First-principles data

compound  case  method  remark  result
wz-ZnO with a cation-site Mg concentration of 50%  (0001) film at -2% biaxial strain, one quasi-random Zn24Mg24O48 cell, uniform polarization reversal through the layered hexagonal structure  r²SCAN  -  ferroelectric polarization P$_{s}$ along c, half of the total reversal 2P_s 89.4 μC/cm2
wz-ZnO with a cation-site Mg concentration of 33.3%  (0001) film at +3% biaxial strain, one quasi-random Zn32Mg16O48 cell, uniform polarization reversal through the layered hexagonal structure  r2SCAN+rVV10  -  ferroelectric polarization P$_{s}$ along c, half of the total reversal 2P_s 67.1 μC/cm2; average anion displacement relative to the cations 0.957 Å; mean effective charge of an anion over its switching displacement -2.09 e
wz-AlN with a cation-site B concentration of 16.7%  stress-free, one quasi-random Al40B8N48 cell, uniform polarization reversal through the layered hexagonal structure  r2SCAN+rVV10  -  ferroelectric polarization P$_{s}$ along c, half of the total reversal 2P_s 143.3 μC/cm2; average anion displacement relative to the cations 1.150 Å; mean effective charge of an anion over its switching displacement -2.97 e
wurtzite GaN with Gd on 16.7% of the cation sites  (0001) film at -3% biaxial strain, one quasi-random Ga40Gd8N48 cell, uniform polarization reversal through the layered hexagonal structure  LDA  -  ferroelectric polarization P$_{s}$ along c, half of the total reversal 2P_s 137.2 μC/cm2
wurtzite AlN with B on 25% of the cation sites  stress-free, one quasi-random Al36B12N48 cell, uniform polarization reversal through the layered hexagonal structure  GGA-PBEsol  -  ferroelectric polarization P$_{s}$ along c, half of the total reversal 2P_s 144.1 μC/cm2
wz-Al$_{0.83}$Sc$_{0.17}$N with a cation-site Y concentration of 2.08%  stress-free, one quasi-random Al39Sc8YN48 cell, uniform polarization reversal through the layered hexagonal structure  r2SCAN+rVV10  -  ferroelectric polarization P$_{s}$ along c, half of the total reversal 2P_s 122.7 μC/cm2; average anion displacement relative to the cations 1.138 Å; mean effective charge of an anion over its switching displacement -2.98 e
wurtzite AlN with Sc on 41.7% of the cation sites  stress-free, one quasi-random Al28Sc20N48 cell, uniform polarization reversal through the layered hexagonal structure  GGA-PBEsol  -  ferroelectric polarization P$_{s}$ along c, half of the total reversal 2P_s 98.5 μC/cm2
wz-AlN with a cation-site Sc concentration of 16.7%  (0001) film at -1% biaxial strain, one quasi-random Al40Sc8N48 cell, uniform polarization reversal through the layered hexagonal structure  r2SCAN+rVV10  -  ferroelectric polarization P$_{s}$ along c, half of the total reversal 2P_s 129.0 μC/cm2; average anion displacement relative to the cations 1.177 Å; mean effective charge of an anion over its switching displacement -2.96 e
wz-AlN with a cation-site Sc concentration of 50%  stress-free, one quasi-random Al24Sc24N48 cell, uniform polarization reversal through the layered hexagonal structure  r²SCAN  -  ferroelectric polarization P$_{s}$ along c, half of the total reversal 2P_s 85.9 μC/cm2
wz-Al$_{0.75}$Sc$_{0.25}$N with a cation-site B concentration of 8.33%  (0001) film at -3% biaxial strain, one quasi-random Al32Sc12B4N48 cell, uniform polarization reversal through the layered hexagonal structure  GGA-PBEsol  -  ferroelectric polarization P$_{s}$ along c, half of the total reversal 2P_s 136.3 μC/cm2
wz-AlN with a cation-site B concentration of 20.8%  stress-free, one quasi-random Al38B10N48 cell, uniform polarization reversal through the layered hexagonal structure  r2SCAN+rVV10  -  ferroelectric polarization P$_{s}$ along c, half of the total reversal 2P_s 145.8 μC/cm2; average anion displacement relative to the cations 1.146 Å; mean effective charge of an anion over its switching displacement -2.97 e
HfO$_{2}$ in the polar orthorhombic Pca2_1 phase  (111) film at 0% biaxial strain, uniform polarization reversal with the polar and spacer layers swapping roles  GGA-PBEsol  not checked against measurements  ferroelectric polarization P$_{s}$ along c, half of the total reversal 2P_s 54.4 μC/cm2
yttrium-doped ZrO$_{2}$ in the polar Pca2_1 phase, Y on 6.25% of cation sites with compensating V_O on 1.56% of O sites  stress-free, one quasi-random Zr30Y2O63 cell, uniform polarization reversal through the tetragonal structure  r2SCAN+rVV10  -  ferroelectric polarization P$_{s}$ along c, half of the total reversal 2P_s 48.0 μC/cm2; average anion displacement relative to the cations 0.528 Å; mean effective charge of an anion over its switching displacement -1.97 e
hexagonal wurtzite AlN containing boron on 8.33% of cation sites, arranged as whole columns along [0001]  stress-free, Al44B4N48 cell, uniform polarization reversal through the layered hexagonal structure  GGA-PBEsol  -  ferroelectric polarization P$_{s}$ along c, half of the total reversal 2P_s 137.3 μC/cm2
wz-Al$_{0.67}$Sc$_{0.33}$N with a cation-site Ga concentration of 8.33%  (0001) film at +2% biaxial strain, one quasi-random Al28Sc16Ga4N48 cell, uniform polarization reversal through the layered hexagonal structure  GGA-PBEsol  -  ferroelectric polarization P$_{s}$ along c, half of the total reversal 2P_s 93.7 μC/cm2
wz-AlN with a cation-site Sc concentration of 20.8%  stress-free, one quasi-random Al38Sc10N48 cell, uniform polarization reversal through the layered hexagonal structure  GGA-PBEsol  -  ferroelectric polarization P$_{s}$ along c, half of the total reversal 2P_s 119.5 μC/cm2
wz-GaN with a cation-site B concentration of 8.33%  (0001) film at 0% biaxial strain, one quasi-random Ga44B4N48 cell, uniform polarization reversal through the layered hexagonal structure  GGA-PBEsol  -  ferroelectric polarization P$_{s}$ along c, half of the total reversal 2P_s 137.9 μC/cm2
wz-GaN with a cation-site B concentration of 6.25%  stress-free, one quasi-random Ga45B3N48 cell, uniform polarization reversal through the layered hexagonal structure  r²SCAN  -  ferroelectric polarization P$_{s}$ along c, half of the total reversal 2P_s 136.9 μC/cm2
wz-GaN with a cation-site Sc concentration of 16.7%  (0001) film at -2% biaxial strain, one quasi-random Ga40Sc8N48 cell, uniform polarization reversal through the layered hexagonal structure  LDA  -  ferroelectric polarization P$_{s}$ along c, half of the total reversal 2P_s 137.8 μC/cm2
wz-GaN with a cation-site Sc concentration of 25%  (0001) film at +1% biaxial strain, one quasi-random Ga36Sc12N48 cell, uniform polarization reversal through the layered hexagonal structure  LDA  -  ferroelectric polarization P$_{s}$ along c, half of the total reversal 2P_s 118.5 μC/cm2
wz-GaN with a cation-site Sc concentration of 33.3%  (0001) film at 0% biaxial strain, one quasi-random Ga32Sc16N48 cell, uniform polarization reversal through the layered hexagonal structure  r2SCAN+rVV10  -  ferroelectric polarization P$_{s}$ along c, half of the total reversal 2P_s 116.5 μC/cm2; average anion displacement relative to the cations 1.180 Å; mean effective charge of an anion over its switching displacement -3.02 e
wz-Al$_{0.75}$Sc$_{0.25}$N with a cation-site Y concentration of 8.33%  (0001) film at +3% biaxial strain, one quasi-random Al32Sc12Y4N48 cell, uniform polarization reversal through the layered hexagonal structure  r²SCAN  -  ferroelectric polarization P$_{s}$ along c, half of the total reversal 2P_s 89.4 μC/cm2
wurtzite AlN with B on 4.17% of the cation sites  (0001) film at 0% biaxial strain, one quasi-random Al46B2N48 cell, uniform polarization reversal through the layered hexagonal structure  r²SCAN  -  ferroelectric polarization P$_{s}$ along c, half of the total reversal 2P_s 136.8 μC/cm2
wurtzite ZnO with Mg on 75% of the cation sites  stress-free, one quasi-random Mg36Zn12O48 cell, uniform polarization reversal through the layered hexagonal structure  r²SCAN  -  ferroelectric polarization P$_{s}$ along c, half of the total reversal 2P_s 77.3 μC/cm2
wz-Al$_{0.75}$Sc$_{0.25}$N with a cation-site Y concentration of 16.7%  stress-free, one quasi-random Al28Sc12Y8N48 cell, uniform polarization reversal through the layered hexagonal structure  r2SCAN+rVV10  -  ferroelectric polarization P$_{s}$ along c, half of the total reversal 2P_s 100.3 μC/cm2; average anion displacement relative to the cations 1.019 Å; mean effective charge of an anion over its switching displacement -3.02 e
polar ZrO$_{2}$ (Pca2_1, No. 29) with 12.5% overall cation-site Y occupancy built up by successively filling adjacent cation layers parallel to the bc plane and 3.12% of the O positions left empty to compensate  stress-free, Zr28Y4O62 cell, uniform polarization reversal through the tetragonal structure  r2SCAN+rVV10  the polar phase is strongly distorted; includes an atom's hop to another site  ferroelectric polarization P$_{s}$ along c, half of the total reversal 2P_s 31.1 μC/cm2; average anion displacement relative to the cations 0.346 Å; mean effective charge of an anion over its switching displacement -1.99 e
wz-AlN with a cation-site Sc concentration of 41.7%  (0001) film at +1% biaxial strain, one quasi-random Al28Sc20N48 cell, uniform polarization reversal through the layered hexagonal structure  r²SCAN  -  ferroelectric polarization P$_{s}$ along c, half of the total reversal 2P_s 96.0 μC/cm2
wurtzite Al0.75Sc0.25N with Mg on 12.5% of the cation sites and compensating vacancies on 4.17% of the N sites  stress-free, one quasi-random Al30Sc12Mg6N46 cell, uniform polarization reversal through the layered hexagonal structure  r²SCAN  -  ferroelectric polarization P$_{s}$ along c, half of the total reversal 2P_s 100.6 μC/cm2
wz-Al$_{0.83}$Sc$_{0.17}$N with a cation-site Y concentration of 16.7%  stress-free, one quasi-random Al32Sc8Y8N48 cell, uniform polarization reversal through the layered hexagonal structure  r²SCAN  -  ferroelectric polarization P$_{s}$ along c, half of the total reversal 2P_s 107.9 μC/cm2
wurtzite AlN with Gd on 33.3% of the cation sites  (0001) film at +2% biaxial strain, one quasi-random Al32Gd16N48 cell, uniform polarization reversal through the layered hexagonal structure  LDA  -  ferroelectric polarization P$_{s}$ along c, half of the total reversal 2P_s 97.2 μC/cm2
wz-Al$_{0.75}$Sc$_{0.25}$N with a cation-site Ga concentration of 8.33%  (0001) film at -2% biaxial strain, one quasi-random Al32Sc12Ga4N48 cell, uniform polarization reversal through the layered hexagonal structure  GGA-PBEsol  -  ferroelectric polarization P$_{s}$ along c, half of the total reversal 2P_s 128.9 μC/cm2
wurtzite Al0.75Sc0.25N with Y on 8.33% of the cation sites  stress-free, one quasi-random Al32Sc12Y4N48 cell, uniform polarization reversal through the layered hexagonal structure  r2SCAN+rVV10  -  ferroelectric polarization P$_{s}$ along c, half of the total reversal 2P_s 108.7 μC/cm2; average anion displacement relative to the cations 1.059 Å; mean effective charge of an anion over its switching displacement -3.01 e